Computed values

AlGa₇As₈ (space group F4̄3m), hafnium replacing gallium (Hf_Ga), an ordered alloy, on the 24g site with 4 As neighbours at a mean 2.46 Å by DD-RSH-CAM → distance from the Hf atom to its nearest neighbour, As (charge +1) 2.58 Å, displacement of the Hf atom from the lattice site (charge +1) 0.09 Å, distance from the Hf atom to its nearest neighbour, As (charge 0) 2.56 Å, displacement of the Hf atom from the lattice site (charge 0) 0.04 Å